Simulation summary

second transition state in the aqueous cleavage of the Si-P bond of SiF3-PH2 (a cluster model of phosphorus-doped silicon) by OH⁻, 3 further explicit waters, etchant at 1 mol/L, associative path; at this point: Si-P breaks by B3LYP-D4/C-PCM -> length of the Si–P bond to the leaving group 3.473 Å, unsigned wavenumber of the imaginary mode 72 cm-1